DFT results

When the reaction O-InMe2* + H2O → O-InMe(OH)* + CH4 (co-reactant's ligand exchange; following O-H* + InMe3 → O-InMe2* + CH4; the grafted In is bonded to one O and one OH of the surface) on hydroxylated α-Al2O3(0001), with 15.3 bridging OH per nm² (1.37 nm² cell) is calculated with r2SCAN+rVV10, the newly formed In–O bond distance in the final state is 2.11 Å.